Simulation summary

Ce-substituted Pca2₁ HfO2, 6.25% of cation sites, ε = +3% (biaxial), (111) film, Hf30Ce2O64 SQS supercell, uniform P reversal along the tetragonal-mediated path
functional: HSE06 on r2SCAN+rVV10 geometries
remark: not checked against measurements; the tetragonal structure is distorted
activation barrier for ferroelectric switching: 30.6 meV per formula unit